DFT results

| compound | symmetry | theory | computed band gap [eV] |
|---|---|---|---|
| Fe2CoPt2Ni | P4mm | WC | 0.00 |